[PBE+D3(BJ)] Al2NP [R-3m], Ge substituting for P, 1 in 7: density of states within about 0.4 eV of the Fermi level = 0.198 states/eV per atom
[PBEsol] WMoS2O2 [Cmmm]: density of states within about 0.4 eV of the Fermi level = 0.464 states/eV per atom
[PBE] WRuO4 [Cmmm], under -2% of biaxial strain in the (010) plane ({110} on the underlying tetragonal axes): density of states within about 0.4 eV of the Fermi level = 0.453 states/eV per atom
[r2SCAN] 2H Cu₃Al martensite, neutral Cu antisite on the Al site, 32-atom simulation cell: density of states within about 0.4 eV of the Fermi level = 0.292 states/eV per atom
[PBE] ordered Si₃.₅Ge₀.₅C₃ [Cm, monoclinic], Si-site Al (site 2 of 7), dopant: Al, 14.3% (remark: doubtful): density of states within about 0.4 eV of the Fermi level = 0.106 states/eV per atom
[r2SCAN] PdTa2S3Se3, P substituting for Se (site 1 of 3) in a sheet, 1 in 9: density of states within about 0.4 eV of the Fermi level = 0.140 states/eV per atom
[PBEsol] Cu₃Ge [P-6m2, hexagonal]: density of states within about 0.4 eV of the Fermi level = 0.321 states/eV per atom
[PBE] Ir₂PdNiSi₄ [Pm, monoclinic]: density of states within about 0.4 eV of the Fermi level = 0.271 states/eV per atom
[PBEsol] LiNiOS [P3m1], neutral O vacancy, 36-atom cell: density of states within about 0.4 eV of the Fermi level = 0.515 states/eV per atom, spin polarisation near the Fermi level = 0.49 %, net spin moment of the cell = 1.135 μB, largest spin moment on one atom = 0.425 μB
[PBE] V2TaMoSi4 [Pmm2], Zr substituting for V (next to 6 Si, 4 Ta and 2 V), 25% Zr: density of states within about 0.4 eV of the Fermi level = 0.573 states/eV per atom
[PBE] TaW2MoSe8 [Pmm2], neutral Se-on-W antisite (site 1 of 2), 24-atom cell: density of states within about 0.4 eV of the Fermi level = 0.256 states/eV per atom
[PBEsol] LiB3C3 [Amm2]: density of states within about 0.4 eV of the Fermi level = 0.334 states/eV per atom
[GFN1-xTB (tight binding)] Si₄CGe₃ [Cm, monoclinic], neutral Cu interstitial, 32-atom simulation cell: density of states within about 0.4 eV of the Fermi level = 0.135 states/eV per atom
[PBE] TiN, Ti-site Sn, 1 out of 16: density of states within about 0.4 eV of the Fermi level = 0.366 states/eV per atom
[PBEsol] TiNbAlC [P-6m2], Ge substituting for Al (next to 6 Al and 6 Ti), under +0.5% of biaxial strain in the (0001) plane, 1 in 8: density of states within about 0.4 eV of the Fermi level = 0.350 states/eV per atom
[r2SCAN] Ta₃CN₂ [Pmm2, orthorhombic]: density of states within about 0.4 eV of the Fermi level = 0.217 states/eV per atom